DFT results

compound & space group & case & functional & remark & isotropic ⁶⁹Ga hyperfine coupling a [MHz] & axial ⁶⁹Ga hyperfine coupling b (A∥ = a + 2b) [MHz] \\
\hline
wurtzite GaN & P63mc & Ca on Ga's site next to Cd on Ga's site, charge -1, spin 1/2, about Cs symmetry, nucleus: Ga with 4 N at 1.90 to 1.94 Å, 1.9 Å from the atom with the most spin, mean of 2 alike & r²SCAN on HSE06 geometries & the isotropic part lacks core polarization; in a test radical the isotropic part was over 25% off the all-electron value & -87.7 & -1.65 \\